| compound | case | theory | remark | result |
|---|---|---|---|---|
| gaseous SnCp | name: (cyclopentadienyl)tin | ωB97M-V//ωB97X-D3(BJ) | not checked against measurements | vertical ionization energy 5.83 eV; adiabatic ionization energy 5.10 eV; vertical electron affinity 0.34 eV; adiabatic electron affinity (the anion is rearranged) 0.80 eV; anion vertical detachment energy (the anion is rearranged) 1.23 eV |
| [Sn(OH)₄(H₂O)₂](aq) + HF(aq) = [SnF(OH)₃(H₂O)₂](aq) + H₂O | - | ωB97M-V/SMD//B3LYP-D4 with 12 explicit outer waters plus a DLPNO-CCSD(T) correction found without them | not checked against measurements, and ωB97M-V/SMD's mean absolute error on binding constants is 1.8 log units | log10 of the equilibrium constant at 25 °C 3.5 |